formula	space group	system	theory	maximum distance from Sb to its first-shell neighbors [angstrom]	mean transverse strain ε_trans [%]
Al₂As₃Ga₂Sb	Cmm2	+3% uniaxial strain along [010]	hybrid DFT (HSE06)	2.628	-0.704